1. MgSnN2O8 in C2/m: DD-PBE0 computed smallest direct gap 5.171 eV
2. Sc7AlN8 in Imm2, at 8 GPa: r2SCAN meta-GGA computed smallest direct gap 1.786 eV
3. magnesium zirconate in P4mm, #99, in the MgTiO3 lattice: HSE06 hybrid DFT computed smallest direct gap 4.026 eV
4. RbAgCu2H4 in F-43m, #216: SCAN (remark: doubtful: the gap is so narrow that the bands may be crossed or inverted) computed smallest direct gap 0.833 eV